Mg3MoN4 in #31 / GGA-PBEsol / lowest optical phonon at the zone centre (negative if imaginary) 142.3 cm⁻¹
NaCuS in #129 / GGA-PBEsol / lowest optical phonon at the zone centre (negative if imaginary) 90.36 cm⁻¹
TaMn4Os in F-43m / HSE / lowest optical phonon at the zone centre (negative if imaginary) 136.5 cm⁻¹
ScZr5 in #189 / PET-OMAD-S (machine-learned potential) / lowest optical phonon at the zone centre (negative if imaginary) 88.28 cm⁻¹
GaSbO3 in #160 / MACE-MPA-0 (machine-learned potential) / lowest optical phonon at the zone centre (negative if imaginary) 166.9 cm⁻¹
Ga7AlAs7Sb in #160 / r²SCAN / lowest optical phonon at the zone centre (negative if imaginary) 30.36 cm⁻¹ / mean lattice thermal conductivity at 300 K 24.53 W/(m K) / lattice thermal conductivity across the c axis at 300 K 28.89 W/(m K) / lattice thermal conductivity along the c axis at 300 K 15.82 W/(m K) / mean lattice thermal conductivity at 300 K with a single isotope of each element 25.03 W/(m K)
Ba2SrBr6 in #189 / PET-MAD-S 1.6 (machine-learned potential) / lowest optical phonon at the zone centre (negative if imaginary) 48.67 cm⁻¹
Hg2SeTe in #156, in the Cd2SeTe lattice / GGA-PBEsol / lowest optical phonon at the zone centre (negative if imaginary) 14.90 cm⁻¹
Gd3GaO in Pm-3m, -3.6% uniaxial strain along [001], other dimensions held / r²SCAN (remark: not the ground state) / lowest optical phonon at the zone centre (negative if imaginary) 92.47 cm⁻¹
CaAg2Ge2 in I4/mmm / HSE / lowest optical phonon at the zone centre (negative if imaginary) 67.56 cm⁻¹
Zr4CoPd in #123 / r²SCAN (remark: doubtful) / lowest optical phonon at the zone centre (negative if imaginary) 76.08 cm⁻¹
LaCuIn in P63/mmc / r²SCAN (remark: doubtful: it relaxed to a cell whose proportions differ from the given one's by over 8%) / lowest optical phonon at the zone centre (negative if imaginary) 45.24 cm⁻¹